First-principles data

trisodium trithioarsenite (Na3AsS3) [P2_13] was studied in r2SCAN meta-GGA, where its electron density of states mass equals 8.9 m_e, its effective density of conduction states at 300 K equals 6.7e+20 per cm³, its distance to the next conduction band equals 0.00 eV, its hole mass equals 9.9 m_e, its hole density of states mass equals 19 m_e and its effective density of valence states at 300 K equals 2.1e+21 per cm³.
Within r2SCAN meta-GGA, the V-Ni-Pt compound VNi6Pt2 [C2/m] is found to have a states at the Fermi level of 0.90 per eV per atom.